| compound | space group | functional | result |
|---|---|---|---|
| UFeGa | P-62m, No. 189 | DFT (r2SCAN) | density 11.70 g/cm³; energy above competing phases 132 meV/atom; cohesive energy 4.46 eV/atom; states at Fermi level 1.17 per eV per atom |
| Y<sub>9</sub>Sb<sub>5</sub>O<sub>5</sub> | P4/n, No. 85 | r2SCAN+rVV10 | density 5.82 g/cm³; energy above competing phases -17 meV/atom; cohesive energy 6.03 eV/atom; states at Fermi level 0.23 per eV per atom |
| BeAl<sub>2</sub>SiN<sub>4</sub> | I-42m, No. 121 | r2SCAN+rVV10 | density 3.26 g/cm³; energy above competing phases 50 meV/atom; cohesive energy 5.94 eV/atom |
| Cu<sub>8</sub>In<sub>7</sub>CrSe<sub>8</sub>S<sub>8</sub> | C2, No. 5 | HSEsol | density 5.33 g/cm³; energy above competing phases 47 meV/atom |